Compound, Space group, Method, Remark, Result
Bi2S2BrCl, Pmn21, PBE+D3(BJ), -, directionally averaged hole effective mass (harmonic mean) 0.765 m_e; energy relative to the composition-weighted average of BiSBr and BiSCl in their Pnma forms 1.777 meV/atom
BaSc2B2O7, R32, GGA-PBEsol, doubtful, directionally averaged hole effective mass (harmonic mean) 2.480 m_e
cubic ordered Mg0.25Zn0.75Se, "P-43m, cubic", PW91, -, directionally averaged hole effective mass (harmonic mean) 0.279 m_e
triclinic Fe2SbAsS2, "P-1, triclinic", WC, doubtful, directionally averaged hole effective mass (harmonic mean) 1.371 m_e
trigonal Y6Cd2AlGaS14, "P3, trigonal", GGA-PBEsol, doubtful, directionally averaged hole effective mass (harmonic mean) 0.810 m_e
Hf2GeSi3N8, Cm, DFT-LDA, -, directionally averaged hole effective mass (harmonic mean) 0.947 m_e
rhombohedral ZnCd3Te3Se, "R3m, rhombohedral", r2SCAN+D3(BJ), -, directionally averaged hole effective mass (harmonic mean) 0.247 m_e; energy relative to the composition-weighted average of ZnCd3Te4 and ZnCd3Se4 in their P-43m forms 11.94 meV/atom
orthorhombic La2AgCuSe4, "Pma2, orthorhombic", BLYP, -, directionally averaged hole effective mass (harmonic mean) 0.809 m_e
Ti2Pt2GeSi, R3m, optB86b-vdW, -, directionally averaged hole effective mass (harmonic mean) 0.708 m_e
SiGeS2Se2, P1, DFT-LDA, doubtful, directionally averaged hole effective mass (harmonic mean) 0.460 m_e
rhombohedral CdInAlO4, "R3m, rhombohedral", GGA-PBE, -, directionally averaged hole effective mass (harmonic mean) 2.786 m_e; modulus of rigidity (Hill average) 39.13 GPa; isotropic Young's modulus in the Voigt–Reuss–Hill (VRH) scheme 108.0 GPa; elastic stiffness c11 203.9 GPa; elastic stiffness c12 109.6 GPa
rhombohedral MgCdZn3S5, "R3m, rhombohedral", revPBE+D3(BJ), -, directionally averaged hole effective mass (harmonic mean) 0.600 m_e